Calculated properties

hydroxylated monoclinic HfO₂ (1̄11) facet with 2.3 terminal OH and 2.3 μ-OH groups per nm², Cl atom (in Cl2P; bonded to P, and to Hf of the surface) of reacted PCl3 (split into Cl2P (on Hf and O) and Cl (on Hf)), θ = 0.76 nm⁻² by r2SCAN on r2SCAN+rVV10 geometries (remark: other products may be lower) -> Bader charge of Cl (ground state) -0.55 e, Bader charge of Cl (with the core hole, counting its charge) 0.07 e, adsorbate's gain of Bader electrons with the core hole (which overstates the charge transfer) 0.20